Simulation summary

optB88-vdW//r²SCAN+rVV10 predicts that the reaction Ru(tmm)(CO)3 → Ru(tmm)(CO)3* (between the inhibitors; Ru(tmm)(CO)3 = tricarbonyl(trimethylenemethane)ruthenium) at a full inhibitor layer of 1,2,4-triazole (bound by triazole → C2H3N3*; 3.8 per nm²), less one molecule per cell, on clean Ru(0001) (1.57 nm² periodic slab model) (remark: not checked against measurements; the inhibitors move aside, over an unknown barrier) has a reaction energy (from the separated reactants to the adsorbed products) of -2.07 eV. r²SCAN+rVV10//rev-vdW-DF2 gives the reaction MoCp(CO)2(NO)* → MoCp(CO)(NO)* + CO* on Mo(111) (remark: this method puts whole depositions too far uphill) a reaction energy (each species adsorbed separately) of -0.21 eV.